Calculated properties

Within optB88-vdW//rev-vdW-DF2, an adlayer of Me-amd on Ni(111) (1.32 nm² cell, Me-amd: N,N'-dimethylacetamidinate) (remark: not checked against measurements; a forced packing, past saturation) is found to have a coverage-dependent average formation energy per adsorbate, θ = 4.5 nm⁻², relative to CH₄, NH₃ and H₂ in the gas phase of 4.18 eV.

Within rev-vdW-DF2, Mo-adatom-covered hexagonal MoSi₂(101̄1) (Si-terminated) (in-plane cell area 1.07 nm²) (remark: not checked against measurements; the surface itself rearranges; at best metastable in rev-vdW-DF2; may be far too high, as forms that rebuild the surface were set aside) is found to have an E_form per adsorbate (mean, 19.7 nm⁻², μ_Mo = bulk Mo) of 0.63 eV.

Within rev-vdW-DF2, atomic Ta adlayer on Si-terminated TaSi₂(101̄2) (in-plane cell area 1.53 nm²) (remark: not checked against measurements; the surface itself rearranges; lies above a mixture of thinner and denser layers in rev-vdW-DF2; may be far too high, as forms that rebuild the surface were set aside) is found to have an E_form per adsorbate (mean, 5.9 nm⁻², μ_Ta = bulk Ta) of 0.40 eV, an E_form per adsorbate (mean, 9.8 nm⁻², μ_Ta = bulk Ta) of 0.59 eV and an E_form per adsorbate (mean, 15.7 nm⁻², μ_Ta = bulk Ta) of 0.38 eV.

Within r²SCAN+rVV10//rev-vdW-DF2, SiCl overlayer on Ru(0001) (in-plane cell area 1.02 nm²) is found to have a coverage-dependent average formation energy per adsorbate, θ = 1.0 nm⁻², relative to SiH₄, HCl and H₂ in the gas phase of -2.81 eV, a coverage-dependent average formation energy per adsorbate, θ = 3.9 nm⁻², relative to SiH₄, HCl and H₂ in the gas phase of -2.92 eV, a coverage-dependent average formation energy per adsorbate, θ = 5.9 nm⁻², relative to SiH₄, HCl and H₂ in the gas phase of -2.90 eV, a coverage-dependent average formation energy per adsorbate, θ = 7.9 nm⁻², relative to SiH₄, HCl and H₂ in the gas phase of -2.87 eV, a coverage-dependent average formation energy per adsorbate, θ = 8.8 nm⁻², relative to SiH₄, HCl and H₂ in the gas phase of -2.73 eV and a coverage-dependent average formation energy per adsorbate, θ = 9.8 nm⁻², relative to SiH₄, HCl and H₂ in the gas phase of -2.63 eV.

Within RPBE//rev-vdW-DF2, atomic fluorine adsorbed as a layer on Co/Si-terminated CoSi₂(110) (in-plane cell area 1.21 nm²) (remark: not checked against measurements; lies above a mixture of thinner and denser layers in rev-vdW-DF2) is found to have an E_form per adsorbate (mean, 4.9 nm⁻², F₂(g) reference) of -3.48 eV.

Within optB88-vdW//rev-vdW-DF2, an adsorbed layer of (CH₃)₃CN on Si-terminated Mo₃Si(110) (in-plane cell area 1.35 nm²) (remark: not checked against measurements) is found to have a coverage-dependent average formation energy per adsorbate, θ = 0.7 nm⁻², relative to CH₄, NH₃ and H₂ in the gas phase of 1.71 eV, a coverage-dependent average formation energy per adsorbate, θ = 1.5 nm⁻², relative to CH₄, NH₃ and H₂ in the gas phase of 1.68 eV, a coverage-dependent average formation energy per adsorbate, θ = 2.2 nm⁻², relative to CH₄, NH₃ and H₂ in the gas phase of 1.68 eV, a coverage-dependent average formation energy per adsorbate, θ = 3.0 nm⁻², relative to CH₄, NH₃ and H₂ in the gas phase of 1.82 eV and a coverage-dependent average formation energy per adsorbate, θ = 3.7 nm⁻², relative to CH₄, NH₃ and H₂ in the gas phase of 2.27 eV.

atomic nitrogen on the Si-terminated (011) face of IrSi (axes b < a < c) (in-plane cell area 1.57 nm²) was studied in rev-vdW-DF2 (remark: not checked against measurements; the surface itself rearranges; the thin slab's top layer has slid), where its E_form per adsorbate (mean, 10.8 nm⁻², N₂(g) reference) equals 0.65 eV.

Within rev-vdW-DF2, adsorbed OH on the Al/Ni-terminated (110) surface of NiAl (in-plane cell area 0.94 nm²) (remark: not checked against measurements; the surface itself rearranges) is found to have an average formation energy per adsorbate with respect to H₂O and H₂ gases, 12.8 adsorbates/nm² of -0.94 eV and an average formation energy per adsorbate with respect to H₂O and H₂ gases, 14.9 adsorbates/nm² of -0.90 eV.

atomic H adlayer on Al-terminated Al₃Ti(110) (in-plane cell area 1.4 nm²) was studied in optB88-vdW//rev-vdW-DF2 (remark: not checked against measurements), where its E_form per adsorbate (mean, 0.7 nm⁻², H₂(g) reference) equals -0.14 eV, its E_form per adsorbate (mean, 4.3 nm⁻², H₂(g) reference) equals -0.12 eV, its E_form per adsorbate (mean, 6.4 nm⁻², H₂(g) reference) equals -0.12 eV, its E_form per adsorbate (mean, 8.6 nm⁻², H₂(g) reference) equals -0.12 eV, its E_form per adsorbate (mean, 10.7 nm⁻², H₂(g) reference) equals -0.11 eV and its E_form per adsorbate (mean, 12.9 nm⁻², H₂(g) reference) equals -0.11 eV.

Within rev-vdW-DF2, atomic O adlayer on Cu(111) (in-plane cell area 0.9 nm²) (remark: the surface itself rearranges) is found to have an E_form per adsorbate (mean, 5.5 nm⁻², O₂(g) reference) of -1.68 eV and an E_form per adsorbate (mean, 6.7 nm⁻², O₂(g) reference) of -1.62 eV.

Within r²SCAN+rVV10//rev-vdW-DF2, a layer of atomically adsorbed hydrogen on the (010) face of NiSi terminated by Ni and Si (indexed with b < a < c) (in-plane cell area 1.16 nm²) (remark: not checked against measurements) is found to have an E_form per adsorbate (mean, 0.9 nm⁻², H₂(g) reference) of -0.61 eV, an E_form per adsorbate (mean, 3.5 nm⁻², H₂(g) reference) of -0.62 eV, an E_form per adsorbate (mean, 6.9 nm⁻², H₂(g) reference) of -0.61 eV, an E_form per adsorbate (mean, 10.4 nm⁻², H₂(g) reference) of -0.49 eV, an E_form per adsorbate (mean, 13.9 nm⁻², H₂(g) reference) of -0.39 eV and an E_form per adsorbate (mean, 17.3 nm⁻², H₂(g) reference) of -0.26 eV.

SiF overlayer on Mo(111) (in-plane cell area 1.2 nm²) was studied in r²SCAN+rVV10//rev-vdW-DF2 (remark: lies above a mixture of thinner and denser layers in rev-vdW-DF2), where its coverage-dependent average formation energy per adsorbate, θ = 6.7 nm⁻², relative to HF, SiH₄ and H₂ in the gas phase equals -3.00 eV.